claudetite (As2O3) (P2_1/c)
functional: hybrid DFT (HSE06)
calculated lowest direct bandgap: 5.23 eV
expt.: band gap = 4.0 eV (monoclinic)

Ag2CdSnTe4 (I-42m)
functional: hybrid DFT (HSE06)
calculated lowest direct bandgap: 0.58 eV

Li2HfWO6 (R3)
functional: hybrid DFT (HSE06)
calculated lowest direct bandgap: 4.75 eV
calculated electronic band gap Eg with SOC included: 4.53 eV

CaLaMgTaO6 (P21)
functional: hybrid DFT (HSE06)
calculated lowest direct bandgap: 6.05 eV
calculated electronic band gap Eg with SOC included: 5.96 eV